{"compound": "CSi3", "space_group": "P-4m2, tetragonal", "method": "MACE-MPA-0 (machine-learned potential)", "remark": "doubtful: it relaxed to a cell whose proportions differ from the given one's by over 8%", "volume [Å³ per atom]": 14.4}
{"compound": "PdTl2Br4Cl2", "space_group": "I4/mmm", "method": "LDA", "remark": "doubtful: it includes the strain energy of another functional's geometry", "formation energy [eV per atom]": -0.83}